MnAg₃Br₇ [Cm] by r2SCAN+U+rVV10 → average net Bader charge per Ag atom 0.60 e, average net Bader charge per Mn atom 1.37 e, average net Bader charge per Br atom -0.45 e
Ba2Ag2SbAs [P-6m2] by r2SCAN+rVV10 → cell volume per atom 29 Å3/atom
SrPtGe2 [Cmcm] by r²SCAN → unscreened plasma energy of the conduction electrons 4.62 eV, minimum unscreened ħω_p over polarizations 2.69 eV, lowest plasmon excitation energy 13.17 eV, plasmonic quality factor −ε_1/ε_2 at 633 nm 0.08, total solar absorptance of an opaque surface 44 %, visible light transmittance of a 10 nm film 37 %
CdTl₂GeBr₆ [R3] by r2SCAN+rVV10 → V_zz(Cd) 1.23 ×10²¹ V/m², η_Q(Cd) 0.00, V_zz(Ge) 0.51 ×10²¹ V/m², η_Q(Ge) 0.00, magnitude of the Ge quadrupole coupling constant 2.41 MHz, highest NQR transition frequency for Ge 0.401 MHz
Nb2RhS6 [C2/m] by r2SCAN+rVV10 → average imaginary part of the interband relative permittivity (800–2500 nm) 7.5
SnCr₂TlO₈ [C2/m] by r2SCAN+U → worst-axis ρ_0λ 186 ×10⁻¹⁶ Ω m², transport spin polarization P_t 100 %
MnCo2NiGa4 [R-3m] by r²SCAN → ε_2^inter(3 eV) 12, ε_2^inter(5 eV) 9.6
Al₂Au₂Y [P4/nmm] by r²SCAN (remark: metallic, and in good metals electrons carry most of the heat) → K/G 2.81, longitudinal elastic wave velocity (v_l) 4.26 km s⁻¹, transverse sound velocity 2.09 km s⁻¹, average sound velocity 2.35 km s⁻¹, θ_D 260 K, minimum lattice thermal conductivity κ_min 0.65 W/m-K
V₂MnRb₂O₇ [P4₂/mnm] by r2SCAN+U → bulk modulus 37 GPa
Rh₃ScLa₂Sb₄ [P-4m2] by r²SCAN → ε_2^inter(0.5 eV) 37, ε_2^inter(0.75 eV) 17, ε_2^inter(1 eV) 19, ε_2^inter(1.25 eV) 16, ε_2^inter(1.5 eV) 16, ε_2^inter(2 eV) 14
CsRhS₂O₈ [P-3] by r²SCAN → distance between the nearest sulfur and oxygen atoms 1.46 Å, distance between the nearest rhodium and oxygen atoms 2.03 Å, distance between the nearest cesium and oxygen atoms 3.08 Å
ScTe₂ [C2/m] by r2SCAN+rVV10 → lightness (L*) 73, CIELAB a* 0.00, color parameter b* -2, CIELAB chroma C* 2